First-principles data

With scalar-relativistic ωB97M-V, we obtain for an isolated pair of neutral Al and Te atoms (lowest electronic state found, relative to the separate atoms) (remark: not checked against measurements) an energy relative to the separated atoms at R = 0.2 Å of 11789.8 eV, an energy relative to the separated atoms at R = 0.25 Å of 7276.7 eV, an energy relative to the separated atoms at R = 0.3 Å of 4851.1 eV, an energy relative to the separated atoms at R = 0.35 Å of 3375.0 eV, an energy relative to the separated atoms at R = 0.4 Å of 2383.7 eV and an energy relative to the separated atoms at R = 0.45 Å of 1724.3 eV.

With scalar-relativistic Hartree-Fock, we obtain for the chromium–bromine neutral-atom pair in isolation (lowest potential curve found, separated-atom asymptote set to zero) (remark: not checked against measurements) an energy relative to the separated atoms at R = 0.25 Å of 8866.8 eV, an energy relative to the separated atoms at R = 0.3 Å of 5805.7 eV, an energy relative to the separated atoms at R = 0.35 Å of 4015.1 eV, an energy relative to the separated atoms at R = 0.4 Å of 2726.1 eV, an energy relative to the separated atoms at R = 0.45 Å of 1908.4 eV and an energy relative to the separated atoms at R = 0.5 Å of 1381.7 eV.

With scalar-relativistic PBE0, we obtain for an isolated pair of neutral Ti and Mn atoms (lowest electronic state found, relative to the separate atoms) (remark: not checked against measurements) an energy relative to the separated atoms at R = 1.1 Å of 27.68 eV, an energy relative to the separated atoms at R = 1.2 Å of 14.50 eV, an energy relative to the separated atoms at R = 1.3 Å of 7.082 eV, an energy relative to the separated atoms at R = 1.4 Å of 3.337 eV, an energy relative to the separated atoms at R = 1.5 Å of 1.649 eV and an energy relative to the separated atoms at R = 1.6 Å of 0.607 eV.

Calculations on an isolated pair of neutral La and Hg atoms (lowest electronic state found, relative to the separate atoms) with scalar-relativistic r2SCAN (remark: not checked against measurements; r2SCAN's free La atom has a configuration that isn't the lowest in CCSD(T)) yield an energy relative to the separated atoms at R = 2 Å of 6.754 eV, an energy relative to the separated atoms at R = 2.2 Å of 2.968 eV, an energy relative to the separated atoms at R = 2.4 Å of 1.066 eV, an energy relative to the separated atoms at R = 2.6 Å of 0.143 eV, an energy relative to the separated atoms at R = 2.8 Å of -0.267 eV and an energy relative to the separated atoms at R = 3 Å of -0.410 eV.

With scalar-relativistic ωB97M-V, we obtain for the zinc–cesium neutral-atom pair in isolation (lowest potential curve found, separated-atom asymptote set to zero) (remark: not checked against measurements) an energy relative to the separated atoms at R = 2.2 Å of 3.420 eV, an energy relative to the separated atoms at R = 2.4 Å of 2.099 eV, an energy relative to the separated atoms at R = 2.6 Å of 1.321 eV, an energy relative to the separated atoms at R = 2.8 Å of 0.879 eV, an energy relative to the separated atoms at R = 3 Å of 0.497 eV and an energy relative to the separated atoms at R = 3.25 Å of 0.213 eV.

Calculations on the iron–iodine neutral-atom pair in isolation (lowest potential curve found, separated-atom asymptote set to zero) with scalar-relativistic PBE0 (remark: not checked against measurements) yield an energy relative to the separated atoms at R = 2.2 Å of -2.244 eV.

Calculations on the hafnium–iridium neutral-atom pair in isolation (lowest potential curve found, separated-atom asymptote set to zero) with scalar-relativistic Hartree-Fock (remark: not checked against measurements) yield an energy relative to the separated atoms at R = 0.45 Å of 7335.9 eV, an energy relative to the separated atoms at R = 0.5 Å of 5153.4 eV, an energy relative to the separated atoms at R = 0.6 Å of 2601.0 eV, an energy relative to the separated atoms at R = 0.7 Å of 1405.4 eV, an energy relative to the separated atoms at R = 0.8 Å of 795.0 eV and an energy relative to the separated atoms at R = 0.9 Å of 461.8 eV.

With scalar-relativistic PBE0, we obtain for an isolated pair of neutral Zn and Y atoms (lowest electronic state found, relative to the separate atoms) (remark: not checked against measurements) an energy relative to the separated atoms at R = 2 Å of 2.875 eV, an energy relative to the separated atoms at R = 2.2 Å of 1.245 eV, an energy relative to the separated atoms at R = 2.4 Å of 0.461 eV, an energy relative to the separated atoms at R = 2.6 Å of 0.130 eV and an energy relative to the separated atoms at R = 2.8 Å of -0.122 eV.

Calculations on the tin–iodine neutral-atom pair in isolation (lowest potential curve found, separated-atom asymptote set to zero) with scalar-relativistic r2SCAN (remark: not checked against measurements) yield an energy relative to the separated atoms at R = 1.4 Å of 59.05 eV, an energy relative to the separated atoms at R = 1.5 Å of 39.99 eV, an energy relative to the separated atoms at R = 1.6 Å of 26.81 eV, an energy relative to the separated atoms at R = 1.8 Å of 10.98 eV, an energy relative to the separated atoms at R = 2 Å of 3.072 eV and an energy relative to the separated atoms at R = 2.2 Å of -0.756 eV.

With scalar-relativistic ωB97M-V, we obtain for the ruthenium–palladium neutral-atom pair in isolation (lowest potential curve found, separated-atom asymptote set to zero) (remark: not checked against measurements) an energy relative to the separated atoms at R = 0.35 Å of 8102.8 eV, an energy relative to the separated atoms at R = 0.4 Å of 5554.7 eV, an energy relative to the separated atoms at R = 0.45 Å of 3946.7 eV, an energy relative to the separated atoms at R = 0.5 Å of 2903.2 eV, an energy relative to the separated atoms at R = 0.6 Å of 1657.6 eV and an energy relative to the separated atoms at R = 0.7 Å of 963.6 eV.

Calculations on a single gas-phase pair of neutral Nb atoms (lowest potential curve found, separated-atom asymptote set to zero) with scalar-relativistic LDA (remark: not checked against measurements) yield an energy relative to the separated atoms at R = 0.3 Å of 10141.6 eV, an energy relative to the separated atoms at R = 0.35 Å of 6846.7 eV, an energy relative to the separated atoms at R = 0.4 Å of 4874.9 eV, an energy relative to the separated atoms at R = 0.45 Å of 3433.7 eV, an energy relative to the separated atoms at R = 0.5 Å of 2455.9 eV and an energy relative to the separated atoms at R = 0.6 Å of 1363.6 eV.

With scalar-relativistic MP2, we obtain for the silicon–selenium neutral-atom pair in isolation (lowest potential curve found, separated-atom asymptote set to zero) (remark: not checked against measurements) an energy relative to the separated atoms at R = 0.5 Å of 968.5 eV, an energy relative to the separated atoms at R = 0.6 Å of 550.3 eV, an energy relative to the separated atoms at R = 0.7 Å of 316.3 eV, an energy relative to the separated atoms at R = 0.8 Å of 192.3 eV, an energy relative to the separated atoms at R = 0.9 Å of 123.0 eV and an energy relative to the separated atoms at R = 1 Å of 80.92 eV.